intermetallic Ti₆Rh₅Zn (C2/m, no. 12) by DFT-r2SCAN → ρλ along the worst axis 28.5 ×10⁻¹⁶ Ω m²
intermetallic Y₂MgHf (P4/mmm, no. 123) by DFT-r2SCAN → N(EF) including spin-orbit coupling 0.49 per eV per atom, cohesive energy with SOC 3.94 eV/atom